According to r²SCAN, the lithium cadmium gallium selenide LiCd₂GaSe₄ (space group I4̄, #82) has a computed band gap of 1.76 eV.

At the MS-PBEl level, Ta₄Pt₅Pd intermetallic (space group P4/mmm, #123) (uniaxially strained by +3% along [100]) shows a computed band gap of 0.00 eV.

At the r²SCAN level, RbKCo4Te4 (space group C2/m) (spins ferromagnetic) shows a computed band gap of 0.00 eV.

At the vdW-DF-cx level, the tantalum sulfide TaS₂ (space group Fmm2, #42) (lattice parameters set to CrS₂ values) shows a computed band gap of 0.00 eV.